First-principles data

rev-vdW-DF2 predicts that CH$_{3}$O on the hfac-covered Ru(0001) surface (1.3 hfac nm⁻²) (1.59 nm² cell, hfac: hexafluoroacetylacetonate) (remark: this method missed its lab check on clean surfaces; the clean surface's cell may differ in width) has a change in adsorption energy from the clean surface (positive if weaker) of -0.20 eV. r²SCAN+rVV10//rev-vdW-DF2 gives MoHCp(CO)3 adsorbed on Mo(110) precovered with 9.1 CO per nm² (cell cross-section 1.75 nm^2) (remark: the same calculation in rev-vdW-DF2 missed its lab check on clean surfaces; an adsorbed state may be short-lived; it may split as it lands) a change in adsorption energy from the clean surface (positive if weaker) of 1.39 eV. rev-vdW-DF2 predicts that CH$_{3}$CH$_{2}$I on Rh(111) at an initial Cp coverage of 1.9 nm⁻² (cell cross-section 1.57 nm^2) (remark: this method missed its lab check on clean surfaces; the clean surface's cell may differ in width) has a change in adsorption energy from the clean surface (positive if weaker) of 0.21 eV.